Calculated properties

Within PBE+D3(BJ), ReSSe [R3m, #160] is found to have a volume of 17.9 Å³/atom.